1. Mg2Sn2As3P in C2, electrons: r2SCAN + SOC peak thermoelectric power factor per relaxation time at 300 K for a thermopower magnitude of 100 μV/K or more 1.3 ×10¹⁰ W/(m K² s)
2. yttrium orthosilicate in No. 62, holes in the valence band: HSE06 + SOC peak thermoelectric power factor per relaxation time at 300 K 23 ×10¹⁰ W/(m K² s), peak thermoelectric power factor per relaxation time at 600 K 33 ×10¹⁰ W/(m K² s), peak thermoelectric power factor per relaxation time at 900 K 37 ×10¹⁰ W/(m K² s)
3. Rb₃BAs₂ in No. 15, holes in the valence band: HSE06 + SOC peak thermoelectric power factor per relaxation time at 300 K 6.1 ×10¹⁰ W/(m K² s), peak thermoelectric power factor per relaxation time at 600 K 12 ×10¹⁰ W/(m K² s), peak thermoelectric power factor per relaxation time at 900 K 15 ×10¹⁰ W/(m K² s)
4. LiCdBO3 in P-6, holes: r2SCAN + SOC peak thermoelectric power factor per relaxation time at 300 K 5.8 ×10¹⁰ W/(m K² s), peak thermoelectric power factor per relaxation time at 600 K 12 ×10¹⁰ W/(m K² s), peak thermoelectric power factor per relaxation time at 900 K 15 ×10¹⁰ W/(m K² s)
5. Zn₂GeSiP₄ in No. 82, holes in the valence band: r2SCAN + SOC peak thermoelectric power factor per relaxation time at 300 K 17 ×10¹⁰ W/(m K² s), peak thermoelectric power factor per relaxation time at 600 K 48 ×10¹⁰ W/(m K² s), peak thermoelectric power factor per relaxation time at 900 K 83 ×10¹⁰ W/(m K² s)
6. Rb₂(H₃PO₄)(SeO₄) in No. 7, conduction electrons: r2SCAN + SOC peak thermoelectric power factor per relaxation time at 300 K 3.3 ×10¹⁰ W/(m K² s), peak thermoelectric power factor per relaxation time at 600 K 8.8 ×10¹⁰ W/(m K² s), peak thermoelectric power factor per relaxation time at 900 K 14 ×10¹⁰ W/(m K² s)
7. NH₄VO₂(SO₄)·3H₂O in No. 4, conduction electrons: HSE06 + SOC (remark: The electrons are so heavy that they may hop rather than move in bands, which the calculation assumes) peak thermoelectric power factor per relaxation time at 300 K 13 ×10¹⁰ W/(m K² s), peak thermoelectric power factor per relaxation time at 600 K 17 ×10¹⁰ W/(m K² s), peak thermoelectric power factor per relaxation time at 900 K 16 ×10¹⁰ W/(m K² s)
8. AgScTe2 in P-3m1, holes: HSE06 + SOC peak thermoelectric power factor per relaxation time at 300 K 7.3 ×10¹⁰ W/(m K² s), peak thermoelectric power factor per relaxation time at 600 K 24 ×10¹⁰ W/(m K² s), peak thermoelectric power factor per relaxation time at 900 K 47 ×10¹⁰ W/(m K² s)
9. silver aluminum selenide in No. 84, holes in the valence band: HSE06 + SOC peak thermoelectric power factor per relaxation time at 300 K 7.6 ×10¹⁰ W/(m K² s), peak thermoelectric power factor per relaxation time at 600 K 18 ×10¹⁰ W/(m K² s), peak thermoelectric power factor per relaxation time at 900 K 26 ×10¹⁰ W/(m K² s)
10. LaScO2S in P4mm, holes: HSE06 + SOC peak thermoelectric power factor per relaxation time at 300 K for a thermopower magnitude of 100 μV/K or more 6.8 ×10¹⁰ W/(m K² s)
11. Lu(OH)₂Cl in No. 11, holes in the valence band: HSE06 + SOC peak thermoelectric power factor per relaxation time at 300 K 7.5 ×10¹⁰ W/(m K² s), peak thermoelectric power factor per relaxation time at 600 K 21 ×10¹⁰ W/(m K² s), peak thermoelectric power factor per relaxation time at 900 K 36 ×10¹⁰ W/(m K² s)
12. yttrium disulfide in No. 12, conduction electrons: HSE06 + SOC peak thermoelectric power factor per relaxation time at 300 K 8.4 ×10¹⁰ W/(m K² s), peak thermoelectric power factor per relaxation time at 600 K 32 ×10¹⁰ W/(m K² s), peak thermoelectric power factor per relaxation time at 900 K 57 ×10¹⁰ W/(m K² s)
13. magnesium sulfide in No. 160, conduction electrons: r2SCAN + SOC peak thermoelectric power factor per relaxation time at 900 K for a thermopower magnitude of 100 μV/K or more 11 ×10¹⁰ W/(m K² s)
14. Ag₂CdSnTe₂Se₂ in No. 42, holes in the valence band: HSE06 + SOC peak thermoelectric power factor per relaxation time at 300 K for a thermopower magnitude of 100 μV/K or more 5.8 ×10¹⁰ W/(m K² s)
15. Y₂SiO₄(CO₃) in No. 2, holes in the valence band: r2SCAN + SOC (remark: The holes are so heavy that they may hop rather than move in bands, which the calculation assumes) peak thermoelectric power factor per relaxation time at 300 K 9.2 ×10¹⁰ W/(m K² s), peak thermoelectric power factor per relaxation time at 600 K 8.7 ×10¹⁰ W/(m K² s), peak thermoelectric power factor per relaxation time at 900 K 7.9 ×10¹⁰ W/(m K² s)
16. AgAs₂ in No. 14, holes in the valence band: HSE06 + SOC peak thermoelectric power factor per relaxation time at 300 K 20 ×10¹⁰ W/(m K² s), peak thermoelectric power factor per relaxation time at 600 K 51 ×10¹⁰ W/(m K² s), peak thermoelectric power factor per relaxation time at 900 K 71 ×10¹⁰ W/(m K² s)